Within RPBE, a 6-atom Rh cluster on bare TiC(100) (lowest form found, unreacted with the surface) (remark: the same calculation in r2SCAN+rVV10 missed its lab check; a larger cell may hold a lower, longer shape; rests on an intact structure that is metastable against reacting with the surface) is found to have an adatom detachment energy (one atom, final state an isolated adatom) of 1.20 eV, a fragmentation energy, N → 4 + 2 atoms, both fragments adsorbed of 1.22 eV and a fragmentation energy, N → 3 + 3 atoms, both fragments adsorbed of 1.31 eV.
3-atom Ti cluster on a free-standing MoS$_{2}$ monolayer with 1/16 of the top-layer S atoms removed (most stable configuration found, no reaction with the surface) was studied in r2SCAN+rVV10 (remark: this method missed its lab check; each separated part has a vacancy of its own; rests on an intact structure that is metastable against reacting with the surface; the program warned about an electronic state; the flat form isn't level), where its adatom detachment energy (one atom, final state an isolated adatom) equals -1.72 eV.
Within r2SCAN+rVV10, Mo6 cluster adsorbed on monolayer WS$_{2}$ (most stable configuration found, no reaction with the surface) (remark: this method missed its lab check; rests on an intact structure that is metastable against reacting with the surface) is found to have an adatom detachment energy (one atom, final state an isolated adatom) of 3.91 eV.
Ni_3 on TiN(111) whose next N layer is fully replaced by O (most stable configuration found, no reaction with the surface) was studied in r2SCAN+rVV10 (remark: this method missed its lab check; rests on an intact structure that is metastable against reacting with the surface; an idealized termination), where its adatom detachment energy (one atom, final state an isolated adatom) equals 1.46 eV.
Au6 cluster adsorbed on monolayer WSe$_{2}$ (most stable configuration found, no reaction with the surface) was studied in rev-vdW-DF2 (remark: the same calculation in r2SCAN+rVV10 missed its lab check; the program warned about an electronic state), where its adatom detachment energy (one atom, final state an isolated adatom) equals 2.25 eV.
Ta4 cluster adsorbed on clean TaC(100) (most stable configuration found, no reaction with the surface) was studied in PBEsol (remark: the same calculation in r2SCAN+rVV10 missed its lab check; rests on an intact structure that is metastable against reacting with the surface), where its adatom detachment energy (one atom, final state an isolated adatom) equals 3.57 eV.
Within r2SCAN+rVV10, Mo5 cluster adsorbed on clean GaN(10$\bar{1}$0) (most stable configuration found, no reaction with the surface) (remark: this method missed its lab check; rests on an intact structure that is metastable against reacting with the surface) is found to have an adatom detachment energy (one atom, final state an isolated adatom) of 1.97 eV and a fragmentation energy, N → 3 + 2 atoms, both fragments adsorbed of 1.90 eV.
Within rev-vdW-DF2, a 3-atom Ni nanocluster on the CH$_{3}$-capped Si(111) surface, one CH$_{3}$ per top Si atom (most stable configuration found, no reaction with the surface) (remark: the same calculation in r2SCAN+rVV10 missed its lab check; an atom lies within the surface; may include a change of the surface itself; the flat form isn't level) is found to have an adatom detachment energy (one atom, final state an isolated adatom) of 1.91 eV.
Within PBEsol, a 4-atom Ru cluster on bare α-MoO3(010) (lowest form found, unreacted with the surface) (remark: the same calculation in r2SCAN+rVV10 missed its lab check; an atom lies within the surface) is found to have an adatom detachment energy (one atom, final state an isolated adatom) of 1.35 eV.
Al5 cluster adsorbed on clean GaAs(110) (most stable configuration found, no reaction with the surface) was studied in rev-vdW-DF2 (remark: the same calculation in r2SCAN+rVV10 missed its lab check; may include a change of the surface itself; the program warned about an electronic state; the flat form isn't level), where its adatom detachment energy (one atom, final state an isolated adatom) equals 0.68 eV.
Ir ad-cluster of 5 atoms on Ir(111) (most stable configuration found, no reaction with the surface) was studied in PBEsol (remark: the same calculation in r2SCAN+rVV10 missed its lab check; a larger cell may hold a lower, longer shape), where its adatom detachment energy (one atom, final state an isolated adatom) equals 1.66 eV.
In_4/α-cristobalite SiO$_{2}$(101) with 4.9 single Si–OH groups per nm² (most stable configuration found, no reaction with the surface) was studied in r2SCAN+rVV10 (remark: this method missed its lab check; may include a change of the surface itself; a larger cell may hold a lower, longer shape; the flat form isn't level), where its adatom detachment energy (one atom, final state an isolated adatom) equals 1.57 eV.
a 6-atom Al cluster on 4H-SiC(0001), with one H on each top Si atom (lowest form found, unreacted with the surface) was studied in r2SCAN+rVV10 (remark: this method missed its lab check; a larger cell may hold a lower, longer shape; rests on an intact structure that is metastable against reacting with the surface), where its adatom detachment energy (one atom, final state an isolated adatom) equals 2.95 eV.
Within rev-vdW-DF2, Al_4 on clean Ge(100)-p(2×2) with buckled dimers (most stable configuration found, no reaction with the surface) (remark: the same calculation in r2SCAN+rVV10 missed its lab check; may include a change of the surface itself) is found to have an adatom detachment energy (one atom, final state an isolated adatom) of 0.33 eV.
a 6-atom Rh cluster on bare cubic TaN(100), distorted (lowest form found, unreacted with the surface) was studied in RPBE (remark: the same calculation in r2SCAN+rVV10 missed its lab check; a larger cell may hold a lower, longer shape; rests on an intact structure that is metastable against reacting with the surface; a soft, vacancy-free slab, unlike the real crystal), where its adatom detachment energy (one atom, final state an isolated adatom) equals 1.14 eV.
Ni_5/(2×2)-O/Ru(0001) (θ_O = 0.25 ML, O at hcp sites) (most stable configuration found, no reaction with the surface) was studied in r2SCAN+rVV10 (remark: this method missed its lab check; rests on an intact structure that is metastable against reacting with the surface; the program warned about an electronic state; the slab's magnetism may be an artefact), where its adatom detachment energy (one atom, final state an isolated adatom) equals 0.70 eV.